r2SCAN with spin–orbit coupling predicts that hole-type charge carriers in CaMg2F6 [C2/m, no. 12] (remark: The holes are so heavy that they may hop rather than move in bands, which the calculation assumes) has a maximum power factor per unit relaxation time (PF/τ) at 300 K of 13 ×10¹⁰ W/(m K² s), a maximum power factor per unit relaxation time (PF/τ) at 600 K of 13 ×10¹⁰ W/(m K² s) and a maximum power factor per unit relaxation time (PF/τ) at 900 K of 13 ×10¹⁰ W/(m K² s).
HSE06 with spin–orbit coupling gives hole-type charge carriers in CuHg2InS4 [Pmn21, no. 31] a maximum power factor per unit relaxation time (PF/τ) at 300 K of 9.4 ×10¹⁰ W/(m K² s), a maximum power factor per unit relaxation time (PF/τ) at 600 K of 26 ×10¹⁰ W/(m K² s) and a maximum power factor per unit relaxation time (PF/τ) at 900 K of 40 ×10¹⁰ W/(m K² s).
HSE06 with spin–orbit coupling predicts that hole-type charge carriers in LiAg3O2 [Ibam, no. 72] has a peak relaxation-time-normalized power factor at 300 K with S at least 100 μV K⁻¹ in absolute value of 6.9 ×10¹⁰ W/(m K² s).
r2SCAN with spin–orbit coupling gives n-type conduction in CuGaSeS [I212121, no. 24] a peak relaxation-time-normalized power factor at 900 K with S at least 100 μV K⁻¹ in absolute value of 6.8 ×10¹⁰ W/(m K² s).